{"formula": "tetragonal ordered Ba₀.₂₅Sr₀.₂₅Ca₀.₅Se₂", "sg": "#89", "xc": "GGA-PBEsol", "calculated band gap [eV]": 0.5}
{"formula": "rhombohedral ordered Hg₀.₄Zn₀.₆S₀.₄Te₀.₆", "sg": "#160", "case": "-1.5% uniaxial strain parallel to [11̄00]", "xc": "r2SCAN meta-GGA", "ΔE vs. the undeformed cell [meV atom⁻¹]": 0.978, "uniaxial stress (tension positive) [GPa]": -0.775}
{"formula": "orthorhombic yttrium gallium sulfide YGaS₃", "sg": "#62", "xc": "HSE06 hybrid DFT", "calculated minimum direct band gap [eV]": 2.286}
{"formula": "Li8SnPbO8", "sg": "Amm2", "xc": "DFT-LDA", "calculated minimum direct band gap [eV]": 1.966}
{"formula": "monoclinic ordered Mg₀.₅Cd₀.₂₅Zn₀.₂₅S", "sg": "#8", "xc": "GGA-PBEsol", "calculated band gap [eV]": 2.0}
{"formula": "trigonal AsGa₃N₅Sb₃", "sg": "#156", "case": "3 GPa", "xc": "DFT-LDA", "N(E) within ~0.4 eV of EF [states/eV per atom]": 0.230}
{"formula": "monoclinic HfSSe", "sg": "#12", "case": "3 GPa", "xc": "vdW-DF2", "harmonic mean of the directional hole effective masses [m_0]": 0.448}
{"formula": "2H-CuO₂Y", "case": "(0001)-plane biaxial strain: -4.5%, cell clamped out of plane", "xc": "PET-OMat-S (machine-learned potential)", "ΔE vs. the undeformed cell [meV atom⁻¹]": 53.09, "mean in-plane stress σ∥ (positive = tensile) [GPa]": -13.26}
{"formula": "monoclinic ordered Cd₀.₂₅Hg₀.₂₅Zn₀.₅S₀.₇₅Se₀.₂₅", "sg": "#8", "xc": "RS-DDH", "calculated band gap [eV]": 1.9}
{"formula": "cubic Kr", "sg": "#225", "xc": "r²SCAN+rVV10", "average volume per atom [A^3/atom]": 43}
{"formula": "ferberite (FeO₄W)", "sg": "#13", "case": "biaxially strained by +1.5% in the (001) plane", "xc": "GGA-PBEsol", "total magnetic moment per atom [μB per atom]": 0.7}
{"formula": "rhombohedral beryllium mercury sulfide BeHg₄S₅", "sg": "#160", "xc": "PET-OMat-S (machine-learned potential)", "GH [GPa]": 11.28, "VRH Young's modulus [GPa]": 31.60, "single-crystal elastic constant C11 [GPa]": 59.81, "single-crystal elastic constant C12 [GPa]": 48.30, "single-crystal elastic constant C13 [GPa]": 41.89, "single-crystal elastic constant C33 [GPa]": 108.6}
{"formula": "orthorhombic RhAuCu₄ intermetallic", "sg": "#47", "xc": "optPBE-vdW", "remark": "doubtful: it includes the strain energy of another functional's geometry", "formation energy per atom [eV atom⁻¹]": 0.0}
{"formula": "TiPt2Se3Te3", "sg": "P31m", "case": "+2.4% biaxial strain in the (0001) plane", "xc": "r²SCAN+D3(BJ)", "N(E) within ~0.2 eV of EF [states/eV per atom]": 0.159, "ΔE vs. the undeformed cell [meV atom⁻¹]": 8.067, "mean in-plane stress σ∥ (positive = tensile) [GPa]": 2.149}
{"formula": "4Hc-Se₂Ta", "sg": "#186", "xc": "r²SCAN+D3(BJ)", "lattice parameter a [Å]": 3.450, "cell parameter along the c axis [Å]": 25.68, "mass per unit volume [g/cm³]": 8.503, "average distance from each atom to its closest neighbor [Å]": 2.593, "distance from selenium to the closest atom in its first coordination shell [Å]": 2.591, "first-shell Se bond distance (max.) [Å]": 2.596, "experiment": "a = 3.434 Å (4Hc); Se2Ta (α): density 8.6 g/cm³"}
{"formula": "trigonal HfLaO₆Sb", "sg": "#149", "xc": "LAK", "absorption edge at α = 10 μm⁻¹ [eV]": 5.157, "reflectance R at λ = 589 nm [%]": 10.40, "n at 589 nm": 1.952, "589 nm extinction coefficient": 0.000, "n at 193 nm": 2.337, "193 nm extinction coefficient": 0.481}